DFT results

[rev-vdW-DF2] Ni(100) with adsorbed AlCl3 and no other surface species or termination layer, molecularly adsorbed at 1.04 per nm² (remark: at best metastable, as a reacted form is lower in r2SCAN+rVV10): shortest bond from adsorbate Al to surface Ni = 2.31 Å
[TASK] B_Si at a Si dangling-bond site backed by three C atoms near the SiO2/4H-SiC{0001} interface, at a depth of 0.8 Å in 4H-SiC, measured from interface 1 between its Si face (0001) and SiO2 (remark: one site in one model; shallow levels aren't counted): charge state stable throughout the bandgap of 4H-SiC = 0.00 e
[DFT-PBEsol] Cu (Fm-3m), step along [001] on the (110) surface, unreconstructed, one layer high, from the vicinal (650) surface with terraces 13.9 Å wide, for the Cu atom with 6 neighbours within 3.03 Å: outward relaxation perpendicular to the vicinal surface relative to the bulk-terminated position = -0.15 Å, average bond length change relative to bulk = -2.7 %, occupied d-band center relative to the Fermi level = -2.30 eV
[ωB97M-V/SMD//B3LYP-D4] reaction of Sn(OH)2F–OSn(OH)3 (model compound for SnO2) with HF and the H3O⁺ ion that cleaves the Sn–O linkage in water, extra explicit H2O: 3, etchant: 1 M and pre-associated, path: alternative to the lowest found, first step: metal binds the incoming group (remark: this method missed its lab check; the vibrations don't confirm a saddle; the metal has fewer neighbors than in many solids, so may react far more easily than its film; the metal may hold too few waters; ωB97M-V's barriers on metals are below measured ones; forms with a further bridge, which can be much lower, were left out): activation free energy at 25 °C (largest rise from the reactants or any earlier minimum) = 68.0 kJ/mol
[r²SCAN-D4//ωB97X-D3(BJ)] ionizing electron–InCl2(OH2) collision producing InCl2 + H2O⁺ + 2e in the gas phase (remark: not checked against measurements): Eth (thermochemical, 0 K) = 13.01 eV
[LC-ωPBE-D3(BJ)/SMD//B3LYP-D4] Si-F cleavage by H3PO4(aq) in SiF3-F, explicit solvation by 3 further H2O, 1 mol dm⁻³ etchant, associative mechanism as an alternative to the lowest route found (remark: this method missed its lab check): activation free energy at 25 °C (largest rise from the reactants or any earlier minimum) = 64.9 kJ/mol
[PBEsol on r²SCAN+rVV10 geometries] anatase cell of 8 TiO2 units with 1 In and 1 Sb occupying Ti positions, most stable configuration found, fully relaxed cell, P1 symmetry, ideal anatase axes with a ≤ b (remark: this method missed its lab check): a-axis high-frequency permittivity ε∞ = 5.97, high-frequency relative permittivity ε∞ in the b direction = 5.85, optical-frequency dielectric constant for E ∥ c = 5.58
[ωB97M-V//r²SCAN+rVV10 with a CCSD(T) cluster correction] methylated amorphous SiO2 with 2.8 Si-CH3/nm² and 1.4 OH/nm² (model of SiOCH), reaction O-H* + benzaldehyde → O-(benzaldehyde·H)*, cell footprint 1.45 nm² (remark: r2SCAN+rVV10 missed its lab check on barriers; one patch of a glass that a learned potential made; the slab may have a lower form): apparent activation energy relative to the separated reactants = 0.92 eV
[r²SCAN ΔSCF on r²SCAN+rVV10 geometries] Ir(111) with one fcc-bound O atom per four top-layer Ir atoms (2×2 periodicity), C atom (in C2F3O2; bonded to 2 O and C) of reacted CF3COOH (split into C2F3O2 (on Ir) and H (on O)), coverage = 0.98/nm2 (remark: its lab check passed, but had no case like this; other products may be lower): C 1s core-electron binding energy (CEBE) from EF on a scale anchored to one measured line = 287.39 eV
[r²SCAN with semicore states] amorphous In-Ga oxide (In:Ga = 1:1), O atom (bonded to 2 In and 2 Ga at 1.88 to 2.27 Å), defect-free, quenched sample 4 (remark: such values missed their lab check; a learned potential made the glass): ¹⁷O quadrupole coupling constant (C_Q) = -3.34 MHz
[LAK ΔSCF on r²SCAN geometries] TiN(111)/m-HfO2(001)/TiN(111) stack, Ti atom (bonded to 3 N at 2.04 to 2.07 Å and 1 Hf at 2.87 Å; in the electrode's outer plane) in a stack (remark: atoms' shifts narrowly missed their lab check; one small model of the interface): BE(Ti 2p3/2) from the Fermi level after calibration against a single measured line = 453.98 eV, Ti 2p BE shift vs. the electrode-interior average = -1.10 eV
[r²SCAN+rVV10] Pca21-phase HfO2 doped with 12.5% Y and 6.25% Ge (cation-site basis) and containing 3.12% compensating O vacancies (O-site basis), zero pressure, one Hf26Y4Ge2O62 SQS: Y effective coordination number = 6.8, average bond distance of Y to its bonded neighbors = 2.280 Å, Hf effective coordination number = 6.4, average bond distance of Hf to its bonded neighbors = 2.122 Å, Ge effective coordination number = 4.4, average bond distance of Ge to its bonded neighbors = 1.826 Å
[ωB97M-V/C-PCM//B3LYP-D4] aqueous Ge–Si oxidation reaction between H2O2 and the GeF3–SiH3 molecular cluster model of SiGe, 1 M etchant, 3 extra explicit solvent waters, competing path to the lowest found, oxidation in multiple steps (remark: this method missed its lab check; rough, as a constrained structure stands in for a saddle; ωB97M-V's barriers for Ge and SiGe are far above those from measured etch rates): activation free energy at 25 °C (largest rise from the reactants or any earlier minimum) = 77.3 kJ/mol
[LAK with a full core hole on r²SCAN geometries] amorphous In-Ga-Zn oxide (In:Ga:Zn = 10:1:1), O atom (neighbours In at 2.11 Å (which has 5 O), In at 2.23 Å (4 O), In at 2.25 Å (5 O), In at 2.34 Å (5 O); 2.09 Å from the defect) at an O vacancy (charge +2; the missing O was bonded to 4 In; nearest metals In at 2.1 Å, In at 2.3 Å, In at 2.7 Å, In at 2.9 Å and In at 3.2 Å), 1 eV broadening, energy scale calibrated to ZnO's measured peak (remark: not checked against measurements; a learned potential made the glass): absolute height of the 1st of 4 peaks in the oxygen K-edge absorption spectrum = 1.15 Mb, O K-edge XAS peak cross-section (peak 2 of 4) = 0.58 Mb, absolute height of the 3rd of 4 oxygen K-edge absorption peaks = 0.61 Mb, σ_abs at the 4th of 4 O K-edge maxima = 0.44 Mb
[optB88-vdW//r²SCAN+rVV10] a-Al2O3 with a surface OH coverage of 7.2 per nm², reaction OH* + Si(nBu)(OH)3 → C4H11O3Si* + H2O (Si(nBu)(OH)3 = butyltrihydroxysilane), cell footprint 1.11 nm² (remark: not checked against measurements; one patch of a glass that a learned potential made; the slab has a lower form): reaction energy from the separated reactants to the adsorbed products = -1.34 eV, reaction energy from the separated reactants to the separated products = -0.46 eV, desorption energy E_des of the gas-phase product = 0.87 eV
[r²SCAN+rVV10] Cl adsorbed on clean Pt(110), coverage 1.1 nm⁻², simulation cell with a 0.87 nm² cross-section parallel to the surface (remark: its electronic state is in doubt; r2SCAN+rVV10's magnetism here may be an artefact): mean net atomic charge (Bader) before modification, surface Pt that gains 1 added Cl neighbors = -0.03 e, average Bader charge on surface Pt atoms with 1 added Cl, after surface modification = 0.12 e, mean d(Pt–Pt) of intact back bonds, pre-modification, surface Pt receiving 1 added Cl = 2.705 Å, avg. Pt-Pt back bond length, modified surface, intact bonds, surface Pt with 1 added Cl = 2.729 Å